Pb<sub>2</sub>SSe, atomically thin sheet, -0.75% biaxial strain in its plane by WC (remark: doubtful) => electron affinity χ 3.13 eV
CdZnF4, sheet, +3.6% uniaxial strain along a shortest lattice vector by DFT (PBEsol) => electron affinity χ 4.79 eV
WMoO6, sheet, +1.5% biaxial strain in its plane by HSE06@PBE (remark: doubtful) => electron affinity χ 6.65 eV
Ga<sub>2</sub>In<sub>2</sub>SSe<sub>3</sub>, atomically thin sheet, +2.4% biaxial strain in its plane by DFT (PBEsol) (remark: doubtful) => electron affinity χ 4.62 eV